Q: What does harmonic transition-state theory on optB88-vdW//rev-vdW-DF2 give for the reaction SiH(CH3)3* → SiH(CH3)2* + CH3* on Ir(111) precovered with 1.9 hfac per nm² (1.61 nm² cell, hfac: hexafluoroacetylacetonate) (remark: the same calculation in rev-vdW-DF2 missed its lab check on clean surfaces' barriers; the barrier may be too high, as the path starts above the reactants' lowest state; may be too fast, as any rise to the separated fragments isn't counted; further bonds break past the saddle)?
A: The log10 k$_f$(200 °C) in s⁻¹ is -4.5, the log10 k$_f$(300 °C) in s⁻¹ is -1.2, the log10 k$_f$(400 °C) in s⁻¹ is 1.1 and the base-10 logarithm of the reaction probability per incident gas molecule at 300 °C, if not blocked by the layer is -12.9.